Simulation summary

film of MgB9N(0001) on Li2O(111)
functional: r2SCAN+rVV10 with HSE06 band edges
valence band offset (MgB9N relative to Li2O): 1.68 eV
conduction band offset (MgB9N relative to Li2O): -2.64 eV

film of BAs(110) on InGaP2(100) [zincblende (110)]
functional: r2SCAN+rVV10 with HSE06 band edges
valence band offset (BAs relative to InGaP2): 0.898 eV
conduction band offset (BAs relative to InGaP2): 0.872 eV

film of rhombohedral BaTiO3(11-20) on Si(100), coincidence cell 2
functional: r2SCAN+rVV10 with HSE06 band edges
valence band offset (BaTiO3 relative to Si): -3.06 eV
conduction band offset (BaTiO3 relative to Si): -0.511 eV

film of hexagonal BN(0001) on Cs2O(0001)
functional: r2SCAN+rVV10 with HSE06 band edges
valence band offset (BN relative to Cs2O): -3.84 eV
conduction band offset (BN relative to Cs2O): -0.595 eV

Pmn21 Te2SO7(010) on P42/mnm TiO2(100)
functional: r2SCAN+rVV10 with HSE06 band edges
valence band offset (Te2SO7 relative to TiO2): -1.83 eV
conduction band offset (Te2SO7 relative to TiO2): -0.380 eV

film of RbAgO(110) on CaWO4(001)
functional: r2SCAN+rVV10 with HSE06 band edges
valence band offset (RbAgO relative to CaWO4): 2.48 eV
conduction band offset (RbAgO relative to CaWO4): -0.220 eV

film of RbH(100) on CsF(100)
functional: r2SCAN+rVV10 with HSE06 band edges
valence band offset (RbH relative to CsF): 3.45 eV
conduction band offset (RbH relative to CsF): 0.00764 eV

Fm-3m BaF2(110) on I4/mmm Ba3In2O6(001)
functional: r2SCAN+rVV10 with HSE06 band edges
valence band offset (BaF2 relative to Ba3In2O6): -3.81 eV
conduction band offset (BaF2 relative to Ba3In2O6): 2.91 eV

P-3m1 BaMg2As2(10-11) on Cmce Ba2PdF6(111)
functional: r2SCAN+rVV10 with HSE06 band edges
valence band offset (BaMg2As2 relative to Ba2PdF6): 2.84 eV
conduction band offset (BaMg2As2 relative to Ba2PdF6): 0.393 eV

film of NaYS2(0001) on Na2S(111)
functional: r2SCAN+rVV10 with HSE06 band edges
valence band offset (NaYS2 relative to Na2S): -0.372 eV
conduction band offset (NaYS2 relative to Na2S): -0.776 eV

film of hexagonal MoS2(0001) on ZnPdF6(01-12)
functional: r2SCAN+rVV10 with HSE06 band edges
valence band offset (MoS2 relative to ZnPdF6): 3.28 eV
conduction band offset (MoS2 relative to ZnPdF6): 0.827 eV

film of PbO(100) on rhombohedral Al2O3(0001)
functional: r2SCAN+rVV10 with HSE06 band edges
valence band offset (PbO relative to Al2O3): 0.776 eV
conduction band offset (PbO relative to Al2O3): -4.52 eV

F-43m InSb(110) on F-43m InP(110)
functional: r2SCAN+rVV10 with HSE06 band edges
valence band offset (InSb relative to InP): 0.528 eV

film of CaS(100) on KMgF3(100)
functional: r2SCAN+rVV10 with HSE06 band edges
valence band offset (CaS relative to KMgF3): 4.42 eV
conduction band offset (CaS relative to KMgF3): -1.98 eV

film of Sr2Ta2O7(010) on SrTiN2(001)
functional: r2SCAN+rVV10 with HSE06 band edges
valence band offset (Sr2Ta2O7 relative to SrTiN2): -3.86 eV
conduction band offset (Sr2Ta2O7 relative to SrTiN2): -1.42 eV

film of AlAs(100) on Pb2ZrTiO6(110) [perovskite (100)]
functional: r2SCAN+rVV10 with HSE06 band edges
valence band offset (AlAs relative to Pb2ZrTiO6): 2.19 eV

film of ThOS(001) on AlGaAs2(001) [zincblende (100)]
functional: r2SCAN+rVV10 with HSE06 band edges
valence band offset (ThOS relative to AlGaAs2): -1.80 eV
conduction band offset (ThOS relative to AlGaAs2): -1.71 eV

P213 FeSi(110) on P63/mmc BN(0001)
functional: r2SCAN+rVV10 with HSE06 band edges
valence band offset (FeSi relative to BN): 1.20 eV
conduction band offset (FeSi relative to BN): -2.86 eV

film of GaO2H(100) on trigonal SiO2(01-11)
functional: r2SCAN+rVV10 with HSE06 band edges
valence band offset (GaO2H relative to SiO2): 0.336 eV
conduction band offset (GaO2H relative to SiO2): -2.00 eV

Fm-3m Mg2Sn(110) on I-42m Cu2ZnGeS4(110)
functional: r2SCAN+rVV10 with HSE06 band edges
valence band offset (Mg2Sn relative to Cu2ZnGeS4): 1.28 eV
conduction band offset (Mg2Sn relative to Cu2ZnGeS4): -0.340 eV

film of Nd2O2Te(101) on CaSO4(100)
functional: r2SCAN+rVV10 with HSE06 band edges
remark: 4f levels left out
valence band offset (Nd2O2Te relative to CaSO4): 4.77 eV
conduction band offset (Nd2O2Te relative to CaSO4): -1.27 eV

film of PbI2(0001) [4H polytype] on PdP2O6(210)
functional: r2SCAN+rVV10 with HSE06 band edges
valence band offset (PbI2 relative to PdP2O6): 0.742 eV
conduction band offset (PbI2 relative to PdP2O6): -1.01 eV

film of CaO(100) on CsCuO(100)
functional: r2SCAN+rVV10 with HSE06 band edges
valence band offset (CaO relative to CsCuO): -1.27 eV
conduction band offset (CaO relative to CsCuO): 1.85 eV

film of Al5C3N(0001) on hexagonal MoS2(0001)
functional: r2SCAN+rVV10 with HSE06 band edges
valence band offset (Al5C3N relative to MoS2): 0.538 eV
conduction band offset (Al5C3N relative to MoS2): 1.39 eV